Simulation summary

Q: What does DFT-r2SCAN give for the (10-11) face of hexagonal TiCo6Ge6 [P6/mmm, No. 191] (7.6 Å film)?
A: The mean density of states in a window of roughly ±0.2 eV centred on EF is 0.711 states/eV per atom.

Task: estimate the DFT (LDA) result for Pb_Pt in cubic PtCu3 [Pm-3m, No. 221] (25% Pb).
Answer: mean density of states in a window of roughly ±0.4 eV centred on EF 0.252 states/eV per atom

Task: estimate the PET-MAD-S 1.6 (machine-learned potential) result for a neutral Li interstitial in Sn3Ge6Si [Cm] (30-atom cell, from the pure elements).
Answer: E_f -0.33 eV

Q: What does PBE+D3(BJ) give for orthorhombic ordered SnS1.5Te0.5 [Pmc2_1, No. 26]?
A: The mass per unit volume is 5.098 g/cc, the average nearest-neighbour interatomic distance is 2.645 Å, the a-axis length is 3.741 Å, the unit-cell parameter b is 6.540 Å, the unit-cell parameter c is 12.28 Å and the average distance from Te to its 3 nearest neighbors is 2.903 Å.

Q: What does DFT-PBE give for V substituting for Ti in ZrTiS4 [Pmmn] (1 in 4)?
A: The total magnetization of the cell is 1 μ_B and the maximum site-projected spin moment is 0.860 μ_B.

Task: estimate the PET-OMat-S (machine-learned potential) result for LaPtNiSi2 [I4mm].
Answer: elastic stiffness coefficient c44 67.28 GPa

Q: What does DFT-PBEsol give for zinc-blende GaSb [F-43m]?
A: The a-axis length is 6.112 Å, the mass per unit volume is 5.570 g/cc, the average nearest-neighbour interatomic distance is 2.647 Å and the smallest interatomic separation is 2.647 Å.
As measured, it has a = 6.096 Å (300 K) and a density of 5.6 g/cm³.

Q: What does DFT-PBE give for neutral V_As (next to 1 Al and 3 Ga) in orthorhombic Ga5AlAs6 [C222, No. 21] (24-atom cell)?
A: The average outward breathing displacement of the defect's nearest neighbours is -0.165 Å and the largest displacement magnitude among host-lattice atoms is 0.474 Å.

Task: estimate the r²SCAN+rVV10 result for Ti substituting for Ta (site 1 of 3) in Ta3NbN4O4 [Cm] (1 in 12).
Answer: total magnetization of the cell 0.990 μ_B and maximum site-projected spin moment 0.210 μ_B

Q: What does DFT-PBEsol give for MgInAlO4 [R3m] (remark: without LO-TO splitting)?
A: The highest-frequency Γ mode without LO–TO splitting is 704 cm⁻¹.

Task: estimate the DFT (LDA) result for the (100) face of monoclinic Fe2Ni3 [C2/m, No. 12] (7.1 Å film).
Answer: magnetic moment per atom 1.43 μ_B/atom

Task: estimate the DFT-r2SCAN result for a 2D form of O1-NiO2 [P-3m1, No. 164] (4 layers).
Answer: computed E_gap 1.25 eV

Q: What does r²SCAN+rVV10 give for the (11-20) face of hexagonal InCu2Sb [P-6m2, No. 187] (8.4 Å film)?
A: The mean density of states in a window of roughly ±0.2 eV centred on EF is 0.479 states/eV per atom.

Task: estimate the DFT-PBE result for the (11-20) face of rhombohedral ordered Sn0.5Ge0.25Si0.25 [R3m, No. 160] (6.5 Å film, hydrogen-capped).
Answer: distance between the slab's top and bottom atomic planes, not counting H 4.311 Å and minimum interatomic distance excluding H atoms 2.608 Å

Q: What does DFT-PBE give for a 2D form of Na2ReBr6?
A: The maximum site-projected spin moment is 2.337 μ_B.

Task: estimate the DFT-PBE result for the (11-20) surface of GaAlAs2 [P3m1] (10.0 Å film).
Answer: electron affinity 3.96 eV

Task: estimate the DFT-r2SCAN result for neutral V_Bi in rhombohedral BiFeO3 [R3c, No. 161] (30-atom cell, from the pure elements).
Answer: E_f 5.25 eV

Q: What does DFT-PBEsol give for Ga substituting for Si (site 3 of 10) in Ge2Si5 [R3m] (1 in 30)?
A: The substitutional energy is 0.52 eV.

Task: estimate the rVV10 result for a 2D form of monoclinic ordered Bi2S1.5Se1.5 [Pm, No. 6] (1 layer).
Answer: formation energy from the elements -0.34 eV/atom

Task: estimate the DFT-r2SCAN result for tetragonal Mo3WPt6Au6 [I4mm, No. 107].
Answer: magnetic moment per atom 0.66 μ_B/atom

Q: What does DFT-r2SCAN give for the (110) face of galena (PbS) [Fm-3m, No. 225] (18.8 Å film)?
A: The valence band maximum below the vacuum level is 4.25 eV.
Experimentally, PbS (Fm-3m) has an ionisation energy of 5 eV (photoemission threshold).

Task: estimate the optB88-vdW result for the (010) face of MnP-type PdGe [Pnma, No. 62] (7.1 Å film).
Answer: mean density of states in a window of roughly ±0.4 eV centred on EF 0.421 states/eV per atom

Task: estimate the DFT-PBE result for the (10-11) face of rhombohedral In2O3 (4.6 Å film).
Answer: electron affinity 4.82 eV
Measurements on In2O3 (Ia-3) find an electron affinity of 4.5 eV.

Q: What does B3LYP give for the (110) face of chromatite (CaCrO4) (5.2 Å film) (remark: doubtful)?
A: The computed E_gap is 4.29 eV.

Q: What does DFT-PBEsol give for SrAl4 [I4/mmm]?
A: The mean density of states in a window of roughly ±0.4 eV centred on EF is 0.295 states/eV per atom.

Q: What does PET-OMat-S (machine-learned potential) give for neutral V_Ga in orthorhombic BaCaGa4O8 [Imm2, No. 44] (28-atom cell, from the pure elements)?
A: The E_f is 9.26 eV.

Q: What does DFT-r2SCAN give for Sn substituting for Si (site 1 of 3) in Ge4Si3C [R3m] (1 in 12)?
A: The mean density of states in a window of roughly ±0.4 eV centred on EF is 0.092 states/eV per atom.

Task: estimate the AM05 result for neutral V_Mg (site 1 of 2) in hexagonal SrMg2 [P6_3/mmc, No. 194] (36-atom cell).
Answer: mean density of states in a window of roughly ±0.4 eV centred on EF 0.712 states/eV per atom

Task: estimate the DFT-r2SCAN result for beta-quartz GeO2 [P6_222, No. 180].
Answer: formation energy from the elements -1.71 eV/atom
In the lab, GeO2 (hexagonal, P3121) shows a formation enthalpy of -551 kJ/mol (298 K).

Q: What does DFT-PBEsol give for tetragonal CsRbClBr [P4mm, No. 99]?
A: The static dielectric constant ε0 is 8.3.

Q: What does DFT-PBEsol give for a neutral Cl-on-Br antisite in K2BrCl [P4/mmm] (32-atom cell, from the pure elements)?
A: The E_f is -0.29 eV.

Task: estimate the HSE03 result for cubic VCoSi [F-43m, No. 216].
Answer: computed direct gap Eg,dir 1.817 eV